Simulation summary

With N12, we obtain for NbPt12Ta3 [Fmm2] (remark: doubtful: it includes the strain energy of another functional's geometry) a ΔE_mix vs. Pmmn TaPt3 and Pmmn NbPt3 of -0.163 meV per atom.